crystal; space group; theory; formation energy [eV per atom]
La2ZnRuO6; R-3, #148; r2SCAN; -2.57
Sr8PtBi5; I-4, #82; r2SCAN+rVV10; -1.03
NaPuF4; P4/mmm, #123; r2SCAN; -3.77
Yb2LuBiO6; P2_1/c, #14; r2SCAN; -2.87
SrRh2Cu; R3m, #160; r2SCAN; -0.16
Na3Tl3IrO8; R-3m, #166; r2SCAN; -1.16
Ti3VAl2N2; P3m1, #156; r2SCAN; -1.18
Eu4CmS5; I4/mmm, #139; r2SCAN; -2.38